Simulation summary

Task: estimate the r2SCAN result for an O atom (bonded to 1 Ga and 2 Zn; to 1 Ga and 3 Zn without the defect; 3.59 Å from the defect) at interstitial H (charge -1; as H on metal; nearest metals Zn at 1.6 Å, Zn at 1.7 Å, In at 2.3 Å, Ga at 3.3 Å and Zn at 3.5 Å) in low-density non-crystalline InGaZnO<sub>4</sub> (mass density 5.53 g/cm³) (remark: such values missed their lab check; a learned potential made the glass; usually not the lowest form at this charge).
Answer: quadrupole coupling C_Q of ¹⁷O 3.71 MHz and field-gradient asymmetry η 0.75